First-principles data

[r2SCAN] tetragonal Ca₂CoAuN (space group P4/mmm): interband ε2 (0.5 eV) = 31, interband ε2 (0.75 eV) = 19, interband ε2 (1 eV) = 19, interband ε2 (1.25 eV) = 14, interband ε2 (1.5 eV) = 11, interband ε2 (2 eV) = 13
[r2SCAN+rVV10] triclinic C₁₀H₉AgF₃N₃O₃S (space group P-1): elastic constant (C11) = 24.5 GPa, elastic constant (C12) = 13.8 GPa, elastic constant (C13) = 13.4 GPa, elastic constant (C22) = 40.5 GPa, elastic constant (C23) = 12.3 GPa, elastic constant (C33) = 18.3 GPa
[r2SCAN] monoclinic VSb₂ (space group C2/m): states at Fermi level with spin-orbit coupling = 0.19 per eV per atom
[r2SCAN] tetragonal Eu₂RhAl₄Ge₂ (space group I4/mmm): mean Bader basin volume (Eu) = 21.3 Å³, mean Bader basin volume (Rh) = 37.0 Å³, mean Bader basin volume (Al) = 9.2 Å³, mean Bader basin volume (Ge) = 32.8 Å³